DFT results

r²SCAN gives melt-quenched amorphous Fe–Co–B (62 at.% Fe, 12 at.% Co and 26 at.% B) (remark: a learned potential made the glass) a harmonic heat capacity (100 K) of 0.227 J/(g K), a harmonic heat capacity (150 K) of 0.332 J/(g K), a harmonic heat capacity (200 K) of 0.398 J/(g K), a harmonic heat capacity (250 K) of 0.441 J/(g K), a harmonic heat capacity (300 K) of 0.470 J/(g K) and a harmonic heat capacity (400 K) of 0.504 J/(g K).

r²SCAN with HSE06's shift gives glassy TaMgHfOx (Ta:Mg:Hf = 59:30:11) (remark: a learned potential made the glass) a calculated Tauc gap of 4.767 eV and a refractive index at 633 nm of 2.025.

HSE06 gives aluminum-site tin in glassy AlO (atomic ratio Al:O = 40:60) (mean over sites) (remark: this method missed its lab check; a learned potential made the glass) a vertical level above valence band (charge -1 to 0) of 1.20 eV and a vertical level below conduction band (charge -1 to 0) of 4.27 eV.

r²SCAN+rVV10 gives amorphous Hf71Al22Ti7 oxide (remark: a learned potential made the glass) a density of 7.957 g/cm³, a Young's modulus of 142.869 GPa, a mean coordination of the cations of 5.919, a mean bond length of 2.040 Å and a formation energy of -3.594 eV/atom.